First-principles data

Calculations on tetragonal MnFe$_{2}$Ni (space group I4/mmm) with r2SCAN + spin-orbit coupling yield a magnetocrystalline anisotropy K of 1.45 MJ/m³, a magnetocrystalline energy of 0.14 meV per magnetic atom, a magnetic anisotropy field H$_{K}$ of 7.0 T, a hardness parameter κ of 2.59 and a theoretical (BH)_max of 54 kJ/m³.
With r2SCAN + spin-orbit coupling, we obtain for tetragonal V$_{2}$CoPd (space group P4/mmm) a magnetocrystalline anisotropy K of 0.079 MJ/m³ and a magnetocrystalline energy of 0.0085 meV per magnetic atom.
With r2SCAN + spin-orbit coupling, we obtain for tetragonal VCo$_{2}$Zn (space group P4/mmm) a magnetocrystalline anisotropy K of -0.21 MJ/m³ and a magnetocrystalline energy of -0.031 meV per magnetic atom.
Calculations on rhombohedral K$_{2}$MnW$_{3}$O$_{12}$ (space group R$\bar{3}$m) with r2SCAN + spin-orbit coupling yield a magnetocrystalline anisotropy K of -0.22 MJ/m³ and a magnetocrystalline energy of -0.35 meV per magnetic atom.
Calculations on tetragonal TiNi$_{6}$Ga (space group P4/mmm) with r2SCAN + spin-orbit coupling yield a magnetocrystalline anisotropy K of -0.036 MJ/m³ and a magnetocrystalline energy of -0.0040 meV per magnetic atom.
With r2SCAN + spin-orbit coupling, we obtain for orthorhombic Fe$_{3}$Pt (space group Cmcm) a magnetocrystalline anisotropy K of 1.00 MJ/m³, a magnetocrystalline energy of 0.11 meV per magnetic atom, a magnetic anisotropy field H$_{K}$ of 1.2 T, a hardness parameter κ of 0.55 and a theoretical (BH)_max of 841 kJ/m³.
Calculations on orthorhombic Ni$_{6}$RuGa (space group Fmmm) with r2SCAN + spin-orbit coupling yield a magnetocrystalline anisotropy K of 0.18 MJ/m³, a magnetocrystalline energy of 0.015 meV per magnetic atom, a magnetic anisotropy field H$_{K}$ of 0.78 T, a hardness parameter κ of 0.81 and a theoretical (BH)_max of 69 kJ/m³.
With r2SCAN + spin-orbit coupling, we obtain for tetragonal Zr$_{2}$MnRu$_{5}$B$_{2}$ (space group P4/mbm) a magnetocrystalline anisotropy K of -0.091 MJ/m³ and a magnetocrystalline energy of -0.075 meV per magnetic atom.